Computed values

Task: estimate the r²SCAN+rVV10 with HSE06 band edges result for Sr₃BiN (100) deposited on FeS₂ (100).
Answer: hole barrier from Sr₃BiN into FeS₂ 1.48 eV and electron barrier from FeS₂ into Sr₃BiN -0.0354 eV

Task: estimate the r²SCAN+rVV10 with HSE06 band edges result for Li₂O (111) deposited on CaF₂ (111).
Answer: hole barrier from Li₂O into CaF₂ 4.43 eV and electron barrier from CaF₂ into Li₂O 1.60 eV

Q: What does r²SCAN+rVV10 with HSE06 band edges give for rhombohedral Al₂O₃ (011̄2) deposited on InBO₃ (101̄1)?
A: The hole barrier from Al₂O₃ into InBO₃ is -0.248 eV and the electron barrier from InBO₃ into Al₂O₃ is 3.19 eV.

Task: estimate the r²SCAN+rVV10 with HSE06 band edges result for SiO₂ (101) [P4₁2₁2] deposited on hexagonal BN (0001).
Answer: hole barrier from SiO₂ into BN -2.64 eV and electron barrier from BN into SiO₂ -0.606 eV